{"compound": "TiNbGe₂Si₂", "space_group": "F222", "method": "TPSS", "enthalpy of formation [eV atom⁻¹]": -0.52}
{"compound": "Mg₃InGaO₆", "space_group": "R3m", "method": "r2SCAN", "remark": "doubtful: it includes the strain energy of another functional's geometry", "enthalpy of formation [eV atom⁻¹]": -2.53}
{"compound": "dicalcium germanide (Ca₂Ge)", "space_group": "Fm3̄m", "method": "LDA", "enthalpy of formation [eV atom⁻¹]": -0.63}
{"compound": "ZrNiSi₄", "space_group": "P2/c", "method": "AM05", "remark": "doubtful: it includes the strain energy of another functional's geometry", "enthalpy of formation [eV atom⁻¹]": -0.36}